First-principles data

indium zinc oxide (amorphous, 1 In per 3 Zn), Zn atom (bonded to 5 O; 3.68 Å from the defect) at interstitial H (charge -1; as a hydroxyl; nearest metals In at 2.4 Å, Zn at 2.5 Å, Zn at 2.6 Å, Zn at 2.8 Å and Zn at 2.9 Å) by HSE06 on r2SCAN geometries (remark: such values missed their lab check; a learned potential made the glass; it may ionize in a larger cell; metals trap two of the electrons, and in HSE06 such forms are almost never as stable as charge +1; includes a lasting rearrangement of the glass) => ⁶⁷Zn quadrupolar coupling constant C_Q -14.3 MHz
Hf2Si (space group I4/mcm), 0.2 at.% excess Si by RPBE + transition-state theory with r2SCAN vibrations (remark: the same calculation in r2SCAN missed its lab check on diffusion in compounds; a lower path may exist) => in-plane (basal) diffusion activation energy Q at 300 °C for net transport of entire formula units (not tracer diffusion) 4.54 eV, common logarithm of the basal-plane net-transport diffusivity (not the tracer value) of whole formula units in cm²/s at 100 °C -62.5, common logarithm of the basal-plane net-transport diffusivity (not the tracer value) of whole formula units in cm²/s at 300 °C -41.1, common logarithm of the basal-plane net-transport diffusivity (not the tracer value) of whole formula units in cm²/s at 400 °C -35.2
Ta (space group Im-3m), in tension along [111], other stresses relaxed by r2SCAN (remark: the structure may change to another form before the highest stress; past the first instability in r2SCAN) => true stress at 37.5% tensile strain 30.3 GPa, true stress at 40% tensile strain 30.0 GPa, true stress at 42.5% tensile strain 28.4 GPa
bare Ru(0001), C atom (bonded to H, 2 C and Pt; one of 2 alike) of intact adsorbed Pt(MeCp)Me3, coverage 0.99 per nm² by r2SCAN ΔSCF on r2SCAN+rVV10 geometries (remark: its lab check passed, but had no case like this; partly dissociated, with a bond stretched by over 18%; at best metastable, as a reacted form is lower) => EB(C 1s) (EF = 0, calibrated to one experimental line) 284.22 eV
HF/AcOH-induced Si–O scission in Si(OH)₂F-OSi(OH)₃ (a cluster mimicking SiO₂) in aqueous medium, reactants plus 3 explicit H2O, preformed etchant complex conc. 1 M, associative mechanism, alt. to lowest path found by LC-ωPBE-D3(BJ)/SMD//B3LYP-D4 (remark: this method missed its lab check) => Gibbs free energy barrier at 25 °C (largest rise from the reactants or any preceding minimum) 45.5 kJ mol⁻¹
wurtzite AlN (space group P63mc), Co on Al's site, charge -1, 3 unpaired electrons, no free-carrier scattering, averaged over directions by PBEsol (partly with r2SCAN force constants) + T-matrix and Boltzmann transport (remark: the same calculation in r2SCAN missed its lab check on dopants that give free carriers; the defect's scattering is probably a little low; leaves out scattering by the defect's spin or reorientation) => phonon thermal conductivity at 300 K and a defect density of 1 × 10¹⁷ cm⁻³ 312 W m⁻¹ K⁻¹, phonon heat conductivity for 1 × 10¹⁸ defects per cubic centimetre at 300 K 305 W m⁻¹ K⁻¹, phononic thermal conductivity at 300 K with 1 × 10¹⁹ defects per cubic centimetre 262 W m⁻¹ K⁻¹, lattice thermal conductivity (LTC) with 1 × 10^20 defects/cm^3 at T = 300 K 150 W m⁻¹ K⁻¹, phononic thermal conductivity at 300 K with 1 × 10²¹ defects per cubic centimetre 56.3 W m⁻¹ K⁻¹
CH₃CHC adsorbed on the Rh (111) facet by optB88-vdW//rev-vdW-DF2 (remark: the same calculation in rev-vdW-DF2 missed its lab check) => ΔE_form (ref. CH₄(g) and H₂(g)) 2.03 eV
aqueous-phase Ge-Ge bond-breaking reaction of HF with Ge(SiH₃)₂(OH)-GeH₃ (a model compound for SiGe), reactants plus 3 explicit H2O, etchant conc. 1 M, direct non-adduct route by ωB97M-V/C-PCM//B3LYP-D4 (remark: this method missed its lab check; the change with temperature is unreliable; ωB97M-V's barriers for Ge and SiGe are far above those from measured etch rates) => log10 k (Eyring, per bond, k in s⁻¹, 80 °C, 1 M etchant) -9.9
amorphous InGaZnO4, Zn atom (bonded to 3 O; to 4 O without the defect; 3.80 Å from the defect) at an O vacancy holding two H (charge 0; as two H on metals; the missing O was bonded to 1 In, 1 Ga and 1 Zn; nearest metals Ga at 1.9 Å, Zn at 2.3 Å, In at 2.5 Å, Ga at 2.8 Å and Ga at 3.1 Å) by HSE06 on r2SCAN geometries (remark: such values missed their lab check; a learned potential made the glass; includes a lasting rearrangement of the glass) => ⁶⁷Zn quadrupolar coupling constant C_Q 56.3 MHz
gas-phase reaction TiHI3 → TiI2 + HI by transition-state theory on ωB97M-V//PBE0-D3(BJ) (remark: not checked against measurements; the functionals disagree widely; spin-contaminated; the products need a change of spin) => log10 of the high-pressure-limit unimolecular rate constant k∞ in s⁻¹ at 200 °C -3.2, log10 of the high-pressure-limit unimolecular rate constant k∞ in s⁻¹ at 300 °C -0.1, log10 of the high-pressure-limit unimolecular rate constant k∞ in s⁻¹ at 400 °C 2.1
Ir interstitial in a-SiO₂, charge +1, Fermi level at the gap centre, ⟨lowest-energy site⟩ averaged over the simulation cells by PBEsol on r2SCAN geometries (remark: not checked against measurements; a learned potential made the glass; this method may prefer other sites) => heat of solution relative to bulk Ir 5.83 eV, E_sol vs. isolated Ir atom -2.54 eV
HfO₂(-111) (monoclinic, clean surface), ordered monolayer of the alcohol C8H18O (R-OH → RO* + H*, R = octyl, H* on a surface anion) by r2SCAN+rVV10 on rev-vdW-DF2 geometries (remark: this kind of calculation missed its lab check; at one density or more, protons moved, so the layer isn't quite the equation's product) => packing density with the lower energy per molecule (2.29 vs. 4.58) 2.29 molecules/nm²
disilicon dinitride oxide (space group Cmc2₁), silicon-site scandium by HSE06 (remark: a lower state may be missing; not checked against measurements) => emission bandwidth at 300 K for electron capture by a center of charge 0 0.78 eV
α-cristobalite SiO2(101) with 4.9 single silanols per nm², band of the O-H stretch of OH bonded to Hf (the 3rd highest in wavenumber of 3 such; one mode per cell) at the reacting site before the step Hf-O-H* + HfCl4 → Hf-O-HfCl3* + HCl (earlier: HfCl4 binds at O-H and loses Cl as HCl, then H2O replaces the grafted group's Cl with OH, releasing HCl (three times)), 1.6 nm² cell by PBEsol (remark: not checked against measurements; rough, from few k-points) => IIR per cell (in-plane, x + y) 51 km/mol
single Ca atom on a pristine 2D InSe sheet, one monolayer thick and freestanding by rev-vdW-DF2 on r2SCAN+rVV10 geometries (remark: not checked against measurements; may not be converged; a trap on the path costs more to leave) => activation energy for penetration of the sheet from the site where it lands 0.79 eV
a free-standing (100) film of 8 cation layers cut from brookite (Pbca) TiO2, indexed on a 9.2 × 5.4 × 5.1 Å cell, bare by r2SCAN+rVV10 (remark: not checked against measurements) => γ_surf (mean of both faces) 1.37 J/m^2, absolute value of the vacuum-level discontinuity across the film 0.02 eV
the reaction Si2H6* → SiH3SiH2* + H* on Si-terminated hexagonal MoSi2(10-11) by RPBE//rev-vdW-DF2 (remark: the saddle is mainly another motion than the bond's breaking) => ETS relative to the gas-phase reactant 0.59 eV
cleavage of the SiH₂–C₂H₄ bond in gas-phase SiH₂(C₂H₄) by r2SCAN-D4//ωB97X-D3(BJ) (remark: not checked against measurements) => bond dissociation energy at 0 K 2.20 eV
bare Cu(111), reaction [C2H5S]* + HfCl4 → Cl* + [C2H5S]HfCl3 at a full inhibitor layer of ethanethiol (bound by EtSH → C2H5S* + ½ H2; 6.1 per nm²), 1.48 nm² cell by r2SCAN+rVV10 => QTAIM charge of the reacting Cu atom at the transition state 0.15 e, QTAIM charge of the reacting S atom at the transition state -0.52 e, QTAIM charge of the reacting Hf atom at the transition state 2.39 e, QTAIM charge of the reacting Cl atom at the transition state -0.62 e
Lu3Ge4 (space group Cmcm), r2SCAN structure, axes a < b < c by PBEsol + Boltzmann transport with a constant relaxation time (remark: the same calculation in r2SCAN missed its lab check on Hall coefficients for a constant mean free path) => ordinary low-field Hall coefficient RH for B ∥ a at 295 K (negative for electrons) 5.18 ×10⁻¹⁰ m³/C, ordinary Hall effect (OHE) coefficient in a weak b-axis magnetic field at 295 K (negative for electrons) 9.43 ×10⁻¹⁰ m³/C, low-field ordinary Hall coefficient RH at 295 K for B ∥ c 8.49 ×10⁻¹⁰ m³/C, direction-averaged ordinary low-field Hall coefficient RH at 295 K (negative for electrons) 7.70 ×10⁻¹⁰ m³/C
bare (111)-oriented iridium surface, C atom (bonded to 3 H and Si; one of 3 alike) of intact adsorbed SiMe3Cl, surface concentration Γ = 0.98 nm⁻² by r2SCAN ΔSCF on r2SCAN+rVV10 geometries (remark: not checked against measurements; at best metastable, as a reacted form is lower) => C 1s core-level shift relative to C bonded to 3 H and Si in gas-phase SiMe3Cl (adsorbate-free surface's work function added) -0.70 eV, initial-state part of the C 1s shift (relative to C bonded to 3 H and Si in gaseous SiMe3Cl, after adding the adsorbate-free surface's work function) 1.15 eV, final-state (screening) part of the C 1s shift (relative to C bonded to 3 H and Si in gaseous SiMe3Cl, after adding the adsorbate-free surface's work function) -1.85 eV
Mg-doped wurtzite GaN with 18.8% cation substitution and compensating N vacancies on 6.25% of N sites, zero external stress, random alloy modelled by one Ga₃₉Mg₉N₄₅ SQS by r2SCAN+rVV10 (remark: not checked against measurements) => c-axis longitudinal speed of sound under open-circuit conditions 7.65 km s⁻¹
diamond cubic elemental silicon (space group Fd-3m), chromium at an interstitial site, optimal growth conditions for doping, Cr at -0.79 eV on a chemical-potential scale where the pure element is 0 by r2SCAN with HSE06 band edges (remark: a lower state may be missing; the defect may not keep this charge in a larger cell) => defect formation energy at the valence band maximum (q = +2) 2.16 eV
NiI₂ adsorbed on the Ni (111) facet by rev-vdW-DF2 => adsorption zero-point energy difference, adsorbed minus free state 0.02 eV, Bader net charge Q_ads -0.19 e, adsorption-induced work function shift Δφ for a surface area of 0.85 nm² per adsorbate -0.67 eV, upper end of the adsorbate's harmonic vibrational spectrum 226 cm^-1
otherwise bare β2(2×4)-reconstructed GaAs(001) surface, reaction PH2* → PH* + H* (decomposition of an adsorbed fragment; the group's H moves to a surface As atom that is three or more bonds from its site, and its P atom bonds to a surface Ga atom that is two bonds from its site) at a threefold atom at the trench's edge and the dimer atom that it bears (Ga-PH2 and As-H), surface cell area 2.55 nm² by transition-state theory on ωB97M-V//r2SCAN+rVV10 (remark: r2SCAN+rVV10 missed its lab check on barriers) => log10 of the rate constant in s⁻¹ at 400 °C 2.1, log10 of the rate constant in s⁻¹ at 550 °C 3.8, log10 of the rate constant in s⁻¹ at 700 °C 5.0
wurtzite gallium(III) nitride (space group P6₃mc), nitrogen-site silicon, charge 0, Cs but nearly C3v symmetry, local vibrational mode: the highest of 3, mainly a stretch of Ga-Si, in a phonon gap by PBEsol at r2SCAN's lattice (remark: its lab check passed, but had no case like this) => harmonic frequency 479 cm^-1
non-crystalline In–Ga–Zn oxide with [In]:[Ga]:[Zn] = 2:3:1, In atom (neighbours O at 2.10, 2.11, 2.17, 2.18, 2.22 and 2.49 Å; nearest metal Ga at 2.99 Å), pristine structure from quench run 1 by LAK ΔSCF on r2SCAN geometries (remark: not checked against measurements; a learned potential made the glass) => In 3d core-level shift (CLS) from the mean In binding energy in the pristine film 0.15 eV
Al(CH₃)₃Br* → Al(CH₃)₂Br* + CH₃* on Al/Sc-terminated Al₃Sc(111) by optB88-vdW//rev-vdW-DF2 (remark: the same calculation in rev-vdW-DF2 missed its lab check; an adsorbate has partly split; an earlier saddle may be higher) => activation energy (Ea) relative to the adsorbed reactant state 0.32 eV
amorphous Si3N4 with 4.3 NH2 and 4.3 NH per nm², reaction [C2H3O2]* + HfCp(OMe)3 → OMe* + [C2H3O2]Hf(C5H5)(OMe)2 (HfCp(OMe)3 = (cyclopentadienyl)trimethoxohafnium) at a full inhibitor layer of acetic acid (bound by AcOH + NH2* → C2H3O2* + NH3; 4.3 per nm²), less one molecule per cell,, 1.16 nm² cell, gas at 10 Pa by transition-state theory on ωB97M-V//r2SCAN+rVV10 (remark: not checked against measurements; its edge-sharing tetrahedra may be unusually reactive; one patch of a glass that a learned potential made; the slab has a lower form; with estimated vibrations) => decadic logarithm of the rate coefficient in s⁻¹ for reaction out of the adsorbed state at 250 °C -7.0
reaction TiCpCl3* → Ti(cyclo[CCHCHCHCH])Cl3* + H* on Si-terminated C54-TiSi2(111) precovered with 7.3 CH3 per nm², 1.36 nm² surface supercell by harmonic transition-state theory on optB88-vdW//rev-vdW-DF2 (remark: the same calculation in rev-vdW-DF2 missed its lab check on clean surfaces' barriers; the surface itself rearranges; counts from the reactant's rearranged layer; the top may be too high, as its layer is in a higher form than the reactant's; may include a further rebuilding of the surface; may be too fast, as any rise to the separated fragments isn't counted) => log10(sr) at 300 °C, with sr the reactive sticking coefficient without blocking by the layer -18.0
gaseous GeCl(NMe2), name: chloro(dimethylamido)germanium by binary-encounter-Bethe (BEB) theory on Hartree-Fock orbitals with an ωB97M-V threshold (remark: not checked against measurements) => total ionisation cross section σ_ion for 10 eV electrons 0.235 Å², total ionisation cross section σ_ion for 12 eV electrons 0.921 Å², total ionisation cross section σ_ion for 15 eV electrons 2.54 Å², total ionisation cross section σ_ion for 20 eV electrons 5.72 Å², total ionisation cross section σ_ion for 30 eV electrons 10.2 Å², total ionisation cross section σ_ion for 50 eV electrons 13.7 Å²
bare monoclinic ZrO2(-111), N atom (in H6NSi2; bonded to 2 Si, and to Zr of the surface) of reacted trisilylamine (split into SiH3 (on O) and H6NSi2 (on Zr)), coverage 0.75 per nm² by PBEsol ΔSCF on r2SCAN+rVV10 geometries (remark: not checked against measurements; other products may be lower) => N 1s binding energy shift relative to N bonded to 3 Si in gas-phase SiH₃(NSi₂H₆) -2.14 eV